| Crystal | Symmetry | Method | Result |
|---|---|---|---|
| La5In3S | P-1 | r²SCAN | crystallographic density D_x 6.32 g/cm³ |
| La5Sb3Br | P6_3/mcm | r²SCAN+rVV10 | average QTAIM charge of La 1.20 e; average QTAIM charge of Sb -1.73 e; average QTAIM charge of Br -0.83 e |